DFT results

ScNi₄Sn(111) slab [F-43m], terminated by a half-occupied layer of Sn, with Ni beneath | DFT (r2SCAN) | work function φ 4.11 eV
CaIr₂P₂(10-11) slab [P3₂21], P-terminated, with Ir beneath | DFT (r2SCAN) | work function φ 4.55 eV
MgCu2-type ZrFe₂(110) slab, terminated by a half-occupied layer of Fe, with ZrFe beneath | DFT (r2SCAN) | work function φ 3.99 eV
SrCa₂Zn₄(001) slab [Immm], Ca-terminated, with Zn beneath | DFT (r2SCAN) | work function φ 2.69 eV
SrIrSi2 [Cmcm], (010) surface, ending in half a plane of Sr over Si | DFT (r2SCAN) | work function φ 2.21 eV
Cu₂In₂SiS₆(20-1) slab [Cc], terminated by a half-occupied layer of S, with S beneath | DFT (r2SCAN) | work function φ 5.71 eV
CaRhIn₄(100) slab [Pmma], In-terminated, with CaRhIn beneath | DFT (r2SCAN) | work function φ 3.98 eV
Ba₂PdPtIn₄(100) slab [Amm2], terminated by a half-occupied layer of In, with In and BaPt beneath | DFT (r2SCAN) | work function φ 4.19 eV
Pd₂₁Ge₈(110) slab [I4₁/a], Pd-terminated, with Ge beneath | DFT (r2SCAN) | work function φ 4.66 eV
Mn3V(PO4)6 [R3], (01-12) surface, ending in half a plane of O over O | DFT (r2SCAN) | work function φ 8.05 eV
ScPtSn(11-22) slab [P-62c], Pt-terminated, with ScPt beneath | DFT (r2SCAN) | work function φ 3.91 eV
C15 SrPd₂(100) slab, Sr-terminated, with 2 Pd beneath | DFT (r2SCAN) | work function φ 2.42 eV